First-principles data

1. amorphous ternary oxide containing indium and zinc in a mole ratio of 5 to 1, O atom (bonded to 3 In at 2.03 to 2.16 Å), undefected host, quenched structure no. 7: r2SCAN with semicore states (remark: such values missed their lab check; a learned potential made the glass) quadrupole coupling C_Q of ¹⁷O 5.17 MHz